DFT results

HSE predicts that YSc2AlInN5 (C2/m) (remark: doubtful: it includes the strain energy of another functional's geometry) has an YSc2In2N5–YSc2Al2N5 mixing energy (C2/m endmembers as reference) of 14.60 meV/atom.